DFT results

| Crystal | Space group | Functional | Electron effective mass [electron masses] |
|---|---|---|---|
| KLi2AgBr4 | I-42m | r2SCAN+rVV10 | 0.42 |
| hexagonal LaYH2I4 | P-6m2, No. 187 | r2SCAN+rVV10 | 2.10 |
| triclinic MnCrO3 | P-1, No. 2 | r2SCAN+U | 4.30 |
| tetragonal Cs3ZnBr5 | I4/mcm, No. 140 | r2SCAN+rVV10 | 0.42 |
| monoclinic In4IBrCl2 | P2/m, No. 10 | r2SCAN+rVV10 | 0.24 |
| monoclinic K2Na2ThSe4 | C2/m, No. 12 | r2SCAN+rVV10 | 1.10 |
| monoclinic CrHCl4 | C2/c, No. 15 | r2SCAN+U+rVV10 | 43.00 |
| orthorhombic YSeBr | Pmmn, No. 59 | r2SCAN+rVV10 | 1.00 |
| rhombohedral silver chromium disulfide | R3m, No. 160 | DFT-r2SCAN | 0.71 |
| tetragonal Na3Mg2H7 | I4/mmm, No. 139 | DFT-r2SCAN | 0.60 |
| triclinic Cs6Fe3Br14 | P1, No. 1 | r2SCAN+U+rVV10 | 13.00 |
| Li6FeO4 | P42/nmc | r2SCAN+U | 0.64 |
| LiCdPO4 | Pna21 | DFT-r2SCAN | 0.47 |
| orthorhombic SrCeCuSe2S | Cmcm, No. 63 | r2SCAN+rVV10 | 0.72 |
| Na3Co(CO3)2Cl | Fd-3 | r2SCAN+U | 9.60 |
| cubic LiHfNiAl | F-43m, No. 216 | DFT-r2SCAN | 1.00 |
| orthorhombic KLiCoO3 | Cmcm, No. 63 | r2SCAN+U | 1.30 |
| orthorhombic calcium zirconium hexafluoride | Cmme, No. 67 | DFT-r2SCAN | 9.80 |
| RbK2Na3Br6 | C2/m | r2SCAN+rVV10 | 0.36 |
| hexagonal NaLiO2 | P63/mmc, No. 194 | DFT-r2SCAN | 0.62 |
| SrPr2Se4 | I-42d | r2SCAN+rVV10 | 0.60 |
| orthorhombic KCuPaSe3 | Cmcm, No. 63 | r2SCAN+rVV10 | 5.50 |
| triclinic NH4Li(NH3)4PNH2S3·NH3 | P-1, No. 2 | r2SCAN+rVV10 | 0.70 |
| orthorhombic NbAsO4 | Pna21, No. 33 | DFT-r2SCAN | 4.50 |